Computed values

| Compound | Case | Method | Remark | Initial-state Zn 1s binding energy relative to the average for zinc in the defect-free film [eV] | Initial-state Zn 1s core-level binding energy shift relative to the same atom in the defect-free structure [eV] |
|---|---|---|---|---|---|
| amorphous ternary oxide containing gallium and zinc in a mole ratio of 1 to 2 | Zn atom (bonded to 4 O; 3.63 Å from the defect) at an O vacancy holding two H (charge 0; as two H on metals; the missing O was bonded to 1 Ga and 3 Zn; nearest metals Ga at 1.7 Å, Zn at 2.2 Å, Zn at 2.4 Å, Zn at 2.5 Å and Zn at 3.3 Å) | DFT (r2SCAN) | not checked against measurements; a learned potential made the glass; includes a lasting rearrangement of the glass; with the core hole its sign may differ | -0.15 | -0.05 |